| crystal | case | method | remark | result |
|---|---|---|---|---|
| TiCl4 adsorbed on Ge(100)-(2×1), with one OH and one H on each dimer, and every OH on the same side of the row | coverage 0.78 per nm², intact | r2SCAN+rVV10 | - | d_min(Ti_ads-O_surf) 2.08 Å; shortest H···Cl hydrogen-bond distance (surface O-H donor) 2.54 Å; largest Ti-Cl bond length change upon adsorption 0.096 Å |
| MeOH adsorbed on bare monoclinic HfO2(-111) | coverage 0.76 per nm², intact | ωB97M-V//r2SCAN+rVV10 | - | adsorption energy, defined as E(adsorbate/surface) − E(surface) − E(free adsorbate) -1.52 eV |
| heavily As-doped 4H-SiC (P6_3mc) with 2.78% substitution on the Si sublattice (1.3×10²¹ cm⁻³) | uncharged dopants in a regular array, each on a quasi-cubic site next to 4 carbon atoms, r2SCAN lattice as before doping, 3m symmetry at the dopant, SOC ignored | TASK on r2SCAN geometries | not checked against measurements; another form is close in energy, and other methods may prefer it | Fermi level relative to the conduction band minimum in the rigid-band model of the undoped host with the same number of electrons 0.431 eV; DOS at the Fermi level in the rigid-band approximation (undoped host, same electron density) 7.2e+21 per eV per cm³ |
| aqueous species LaF₄(OH)²⁻ | trigonal bipyramid, spin singlet | B3LYP-D4/C-PCM with no outer waters | - | shortest La–F bond length 2.343 Å; greatest distance from La to a bonded F atom 2.379 Å; lanthanum–hydroxide bond length 2.416 Å |